Formula & System & Theory & Remark & ⁶⁷Zn C_Q [MHz] & EFG asymmetry parameter η \\
\hline
underdense amorphous InGaZnO4 of density 4.75 g/cm³ & Zn atom (bonded to 3 O; to 4 O without the defect; 2.55 Å from the defect) at an O vacancy holding two H (charge +2; as one H on metal and a hydroxyl; the missing O was bonded to 2 In and 1 Zn; nearest metals In at 2.0 Å, Zn at 2.5 Å, Zn at 2.8 Å, Zn at 3.7 Å and Ga at 4.0 Å) & DFT-r2SCAN & such values missed their lab check; a learned potential made the glass; includes a lasting rearrangement of the glass & 56.8 & 0.39 \\